According to r2SCAN + SOC, electrons in PbSn3Te4 (Pm-3m) (remark: The undoped crystal's own electrons and holes change the coefficient by 10 μV/K or more up to 10¹⁹ per cm³ at 300 K, up to 10²⁰ at 600 K and up to 10²⁰ at 900 K, and the second set's often at heavier doping and lower temperature too. Those values, of which some even have their sign reversed, hang on the overlap, and on giving electrons and holes the same relaxation time. r2SCAN can close a real gap. HSE06 gives these bands no gap) has a S (900 K, doping 1e+18 cm⁻³) of 94 μV/K, a S (900 K, doping 1e+19 cm⁻³) of 70 μV/K, a S (900 K, doping 1e+20 cm⁻³) of -111 μV/K and a S (900 K, doping 1e+21 cm⁻³) of -133 μV/K.
At the HSE06 + SOC level, holes in BaMg2Al2N4 (Cm) shows a S (900 K, doping 1e+18 cm⁻³) of 775 μV/K, a S (900 K, doping 1e+19 cm⁻³) of 576 μV/K, a S (900 K, doping 1e+20 cm⁻³) of 380 μV/K and a S (900 K, doping 1e+21 cm⁻³) of 198 μV/K.
According to HSE06 + SOC, holes in Ca2GeO4 (Pnma) has a S (900 K, doping 1e+18 cm⁻³) of 835 μV/K, a S (900 K, doping 1e+19 cm⁻³) of 636 μV/K, a S (900 K, doping 1e+20 cm⁻³) of 438 μV/K and a S (900 K, doping 1e+21 cm⁻³) of 242 μV/K.
At the HSE06 + SOC level, holes in LiCdBO3 (P-6) shows a S (900 K, doping 1e+18 cm⁻³) of 720 μV/K, a S (900 K, doping 1e+19 cm⁻³) of 522 μV/K, a S (900 K, doping 1e+20 cm⁻³) of 325 μV/K and a S (900 K, doping 1e+21 cm⁻³) of 142 μV/K.